Calculated properties

Bi2ZnRhO6 (R3) / r2SCAN / sizes of spin moments (with spin-orbit coupling, Rh) 0.34 μB / net spin moment (with spin-orbit coupling) 0.91 μB per formula unit
Th2FeB10 (Pbam) / r2SCAN / interband ε2 (0.5 eV) 36 / interband ε2 (0.75 eV) 25 / interband ε2 (1 eV) 20 / interband ε2 (1.25 eV) 12 / interband ε2 (1.5 eV) 10 / interband ε2 (2 eV) 12
Ca4Sb2N (I4/mmm) / r²SCAN+rVV10 / mean Bader charge (Ca) 1.40 e / mean Bader charge (Sb) -1.84 e / mean Bader charge (N) -1.89 e
La8Au2C (C2/m) / r2SCAN / nearest neighbours (La–C) 2.60 Å / nearest neighbours (La–Au) 3.08 Å
Sc4Pt3Ag (R-3m) / r2SCAN / colour CIELAB (L*) 72 / colour CIELAB (a*) 5 / colour CIELAB (b*) 29 / colour CIELAB (C*) 29
TiTe3 (Cmcm) / r²SCAN+rVV10 / colour CIELAB (L*) 74 / colour CIELAB (a*) -1 / colour CIELAB (b*) -7 / colour CIELAB (C*) 7
MgGa2S4 (I-42m) / r2SCAN / quadrupole coupling size (Ga) 1.77 MHz / highest NQR line (Ga) 0.887 MHz / field gradient Vzz (S) -11.6 ×10²¹ V/m² / field gradient's asymmetry (S) 0.65 / quadrupole coupling size (S) 19.5 MHz / highest NQR line (S) 10.4 MHz
ScFeRh2 (Fm-3m) / r2SCAN / nearest neighbours (Fe–Rh) 2.68 Å / nearest neighbours (Sc–Rh) 2.68 Å
Ba3RhAg (P21/m) / r2SCAN / interband ε2 (3 eV) 8.6 / interband ε2 (5 eV) 2.3
Fe2Rh3Ir5 (C2/m) / r2SCAN / electrons per atom (filled shells, Fe 3d) 6.5 / band centre from the Fermi level (filled shells, Fe 3d) -3.58 eV / electrons per atom (filled shells, Rh 4d) 8.2 / band centre from the Fermi level (filled shells, Rh 4d) -3.19 eV / electrons per atom (filled shells, Ir 5d) 7.9 / band centre from the Fermi level (filled shells, Ir 5d) -3.64 eV
Rh2MoIn (P4/mmm) / r2SCAN / mean interband ε2 from 800 to 2500 nm 42
La3IrIn (P21/m) / r2SCAN / field gradient Vzz (In) -2.87 ×10²¹ V/m² / field gradient's asymmetry (In) 0.29 / quadrupole coupling size (In) 53.7 MHz / highest NQR line (In) 8.88 MHz